PET-OMAD-S (machine-learned potential) run on Ge1 Si1 [P6₃/mmc] finished: ΔE relative to Pmma = 263.9 meV/atom
DFT (PBE) run on zinc-blende SiC finished: ΔE relative to Pmma = -772.2 meV/atom